| Formula | Space group | System | Theory | Result |
|---|---|---|---|---|
| In5 Sb3 Sn1 Te1 | #20 | - | r2SCAN+rVV10 | net moment 0.0 μB/atom |
| Fe2GeSi | P4/mmm | - | DFT (r2SCAN) | root-mean-square Fermi velocity 7.48 10⁵ m/s; plasma frequency along a 3.79 eV; plasma frequency along b 3.79 eV; plasma frequency along c 3.68 eV |
| C2 Nb4 Si1 | #63 | (023) face | DFT (r2SCAN) | surface energy 2.4 J/m2 |
| Pb2As3O6Br | P21/m | - | r2SCAN+rVV10 | shear modulus 15 GPa; Young's modulus 39 GPa |